DFT results

GdPd2SiGe in Cmcm | DFT (r2SCAN) | E_mix (ref. GdPd2Si2 and GdPd2Ge2, both I4/mmm): -4.151 meV atom⁻¹ | Poisson's ratio (Voigt–Reuss–Hill average): 0.327 | polycrystalline longitudinal sound velocity: 4.715 km/s | vt (polycrystal): 2.391 km/s | θD^el: 305.8 K